According to DFT (r2SCAN), a 2D sheet of ordered W0.5Mo0.5Se2 (space group No. 51) (1 layer) (remark: doubtful: it includes the strain energy of another functional's geometry) has a formation energy per atom of -0.66 eV per atom.